compound & space group & method & shear modulus [GPa] & elastic modulus (E) [GPa] \\
\hline
Co8Fe3TiGe4 & Pm-3m, No. 221 & DFT (r2SCAN) & 102 & 263 \\
TiC2N4 & Pbcn, No. 60 & r2SCAN+rVV10 & 24 & 63 \\
Cu3VO4 & C2/c & r2SCAN+U & 24 & 65 \\
Zn5RuNi14N4 & P4/m, No. 83 & DFT (r2SCAN) & 73 & 196 \\
Sn2Pt2GeTe2 & F-43m, No. 216 & r2SCAN+rVV10 & 9 & 25 \\
Sn2GaNi20B6 & Fm-3m, No. 225 & DFT (r2SCAN) & 83 & 222 \\
Al4InTl3Na4K4F24 & P-42m, No. 111 & r2SCAN+rVV10 & 27 & 70 \\
NaHfTi2N4 & R3m & DFT (r2SCAN) & 111 & 275 \\
NiZr2N & Cmcm, No. 63 & DFT (r2SCAN) & 68 & 182 \\
CdCa3O4 & I4/mmm, No. 139 & DFT (r2SCAN) & 75 & 186 \\
K19BaOC8N16F3 & C2, No. 5 & r2SCAN+rVV10 & 15 & 39 \\
Mo2SnMnMg2Ba6O18 & Immm, No. 71 & DFT (r2SCAN) & 87 & 215 \\
Ruddlesden-Popper barium orthostannate & I4/mmm, No. 139 & r2SCAN+rVV10 & 57 & 147 \\
NiPt2Sn6 & P4bm & DFT (r2SCAN) & 34 & 92 \\
Ni3CaO6 & P63/m, No. 176 & r2SCAN+U+rVV10 & 60 & 155 \\
Pt3GeBi5 & P31m & r2SCAN+rVV10 & 23 & 63 \\
tetragonal zirconium oxysulfide & - & r2SCAN+rVV10 & 96 & 246 \\
ordered Zr0.75Ti0.25C & Pm-3m, No. 221 & DFT (r2SCAN) & 173 & 416 \\
Gd3BiO6 & R-3 & DFT (r2SCAN) & 49 & 127 \\
RhFe6NiSr8O24 & P4/mmm, No. 123 & DFT (r2SCAN) & 95 & 238 \\
Zr13Lu6N20 & R-3m, No. 166 & DFT (r2SCAN) & 144 & 357 \\
CoAgSbTe3 & P21, No. 4 & r2SCAN+rVV10 & 34 & 88 \\
CdSr23Si8O40 & P4, No. 75 & DFT (r2SCAN) & 49 & 113 \\
Au2BeO4 & Fddd, No. 70 & r2SCAN+rVV10 & 60 & 159 \\